Computed values

r2SCAN predicts that Ca3Ni4Ga7 (C2/m) has a L* value of 82, a CIELAB a* of 0.00, a yellowness (b*) of 4 and a CIELAB chroma of 4.

r2SCAN gives PtPb4 (P4/nbm) a L* value of 84, a CIELAB a* of 5, a yellowness (b*) of 3 and a CIELAB chroma of 6.